{"compound": "bare (111) face of Pt", "system": "one impact of a neutral 4 eV Xe atom, polar angle of incidence 45°, impact parameters of 1.69 Å and 0.41 Å with respect to two first-layer Pt atoms, surface temperature 0 K, depth counted downward from the top host atom", "method": "r2SCAN molecular dynamics", "remark": "one trajectory, not a mean", "substrate kinetic energy Ek at 467 fs [eV]": 0.41}